Calculated properties

Compound, Space group, Case, Functional, Remark, Result
dissociation of adsorbed N₂H₄ into 2 adsorbed NH₂ on Ru(0001) with 5.9 preadsorbed NH per nm², -, surface cell area 1.02 nm², rev-vdW-DF2, -, "transition-state N–N bond length for the bond being broken 1.86 Å; ν‡ (magnitude of the imaginary frequency, fixed slab) 401 cm⁻¹; net Bader charge on the adsorbate in the activated complex -0.14 e; ΔZPE‡ (forward) -0.09 eV"
gaseous SiHMe3, -, name: trimethylsilane, ωB97M-V//ωB97X-D3(BJ), -, C 2p weight in the hole orbital created by vertical ionization 63 %; Si 3p weight in the hole orbital created by vertical ionization 18 %; H 1s weight in the hole orbital created by vertical ionization 14 %; √⟨r²⟩ of the orbital emptied upon vertical ionization 1.9 Å
CH₂C(O)CHC(C)O* + O* -> CHC(O)CHC(C)O* + OH* on Mo (111), -, -, harmonic transition-state theory on rev-vdW-DF2, this method missed its lab check on barriers, "200 °C forward rate constant per site at unit coverages, log10(k/s⁻¹) -0.9; 300 °C forward rate constant per site at unit coverages, log10(k/s⁻¹) 1.6; 400 °C forward rate constant per site at unit coverages, log10(k/s⁻¹) 3.3; log₁₀(k_−1/s⁻¹), reverse step, per site with θ = 1 for each reacting adsorbate, T = 300 °C 7.5"
CsCl-type ScAg, -, r²SCAN geometry, HSE06, -, "product of bulk resistivity and electron mean free path, ρ₀λ, for constant mean free path 9.40 ×10⁻¹⁶ Ω m²"
H-terminated Si(110) (one H per surface Si atom), -, "etch step H2O2(g) → H2O (near the surface, with no covalent bond to it) + O (on the site's own Si and its neighbour Si), with the surface's Si-Si (the named bond) parted (the first reaction of H2O2 near the Si-Si chain bond of (*Si)(*SiH)SiF2; once the site has reacted with 1 HF), 1.25 nm² surface cell", RPBE//r2SCAN+rVV10, r2SCAN+rVV10 missed its lab check on barriers; another bond may react more easily, forward barrier from the adsorbed state 0.43 eV; transition-state energy relative to the separated reactants 0.44 eV; ΔE‡_rev 5.10 eV
CH₂-bridged OSG (SiCOH) with CH₂ at 25% of the bridging sites (modeled as Si₃₂C₁₆O₄₈H₃₂), -, "reaction Si-O + HCl → Si-Cl + H-O of one molecule with one Si-O bond, attack at the Si of one SiO3C1 unit, 1.62 Å bond taken as typical, leaving O shared by 2 Si with a bridging angle of 142°", PBE0-D3(BJ) on r2SCAN+rVV10 geometries, the same calculation in r2SCAN+rVV10 missed its lab check on reaction energies; the glass is a bond-switching model; the attacked bond doesn't fully break, reaction energy relative to the gas-phase molecule and the pristine glass (negative = exothermic) 1.45 eV
scission of CH₃O* into HCHO* and H* on Si-terminated MnP-type RhSi(011) (cell axes ordered b < a < c), -, -, rev-vdW-DF2, this method missed its lab check, forward activation barrier from the adsorbed reactant 1.21 eV
bare (1̄11) surface of monoclinic HfO₂, -, "surface O atom (bonded to 3 Hf, and to Hf of the adsorbate; 0.4 Å below the adsorbate-free surface's top heavy atom; one of 2 alike) beside the adsorbed product of the step HfCp(NMe2)3 → Hf(C5H5)(NMe2)2* + NMe2*, surface concentration Γ = 0.76 nm⁻²", HSE06 ΔSCF on r2SCAN+rVV10 geometries, "its lab check passed, but had no case like this; the product may have lower forms", "O 1s binding energy (referenced to the vacuum level of the adsorbate-free surface, calibrated to one measured line) 535.47 eV; XPS chemical shift of O 1s from the substrate component -0.01 eV"
4H-SiC, -, "Taᵢ defect, 4H polytype, charge -1, atom: Si with 4 C at 1.87 to 2.03 Å and 1 Ta at 2.39 Å, 2.4 Å from the defect", r2SCAN, -, ground-state q_Bader(Si) 2.44 e; defect-induced change in the Bader charge on silicon -0.30 e
α-quartz SiO₂, -, "Mg_{Si} defect, -1 charge state, S = 1/2, symmetry close to C1", DD-PBE0 on HSE06 geometries, "HSE06, which gave the structure, may spread the hole too far", summed spin population Σρ(Mg) -0.01 electrons; summed spin population Σρ(O) 1.01 electrons; summed spin population Σρ(Si) 0.00 electrons
gas-phase dissociation Mo(NtBu)2Me2⁻ → Mo(NtBu)Me2 + NtBu⁻, -, -, ωB97M-V//ωB97X-D3(BJ), not checked against measurements; the double hybrid and the other functionals disagree, D(0 K) 5.61 eV
Li₂BaMg₂Ge₂, R3̄m, -, r2SCAN, -, hexagonal lattice constant a 4.593 Å; hexagonal lattice constant c 26.230 Å